Crystal; Symmetry; Theory; Total magnetic moment per atom [μB/atom]
As2 Ir2 Na1; No. 139; r²SCAN+rVV10; 0.0
F8 K2 Sr1 Zr1; No. 139; r²SCAN; 0.0
As1 K1 Ru1; No. 129; r²SCAN+rVV10; 0.0
Ga2 Mn2 O7; No. 227; r²SCAN+U; 0.5
SrPdBi; Pnma; r²SCAN+rVV10; 0.0
I4 In2 Sn1; No. 65; r²SCAN+rVV10; 0.0
Mg4HfAl3B4; P-6m2; r²SCAN; 0.0
Bi1 Ca2 O6 V1; No. 63; r²SCAN; 0.0
Br1 Hg2 In1 Se3; No. 1; r²SCAN+rVV10; 0.0
Ru3 Sb2 Ti2; No. 160; r²SCAN; 0.0
Th2IrC2; I4/mmm; vdW-DF3-opt2; 0.0
CsBa4Nb3O12; R-3m; r²SCAN; 0.0
BiTeI; P-3m1; r²SCAN+rVV10; 0.0
Cl1 Ga1 Te1; No. 58; vdW-DF3-opt2; 0.0
Al2 Na1 Se4 Tl1; No. 97; r²SCAN+rVV10; 0.0
Ga1 O6 Sb1 Sr2; No. 148; HSE06; 0.0
Al1 B4 Li2; No. 166; r²SCAN+rVV10; 0.0
N5 Na3 O7 Sr1 W4; No. 1; r²SCAN; 0.0
Cd1 Li4 Sb2; No. 31; r²SCAN+rVV10; 0.0
KHg2-type SrAl2; -; r²SCAN; 0.0
Ga1 Yb1 Zn1; No. 194; r²SCAN; 0.0
Ca4BiSe2Br; Cmmm; r²SCAN+rVV10; 0.0
Co2 Sn3 Te3; No. 148; r²SCAN; 0.0
H2 Na4 O1; No. 166; rev-vdW-DF2; 0.0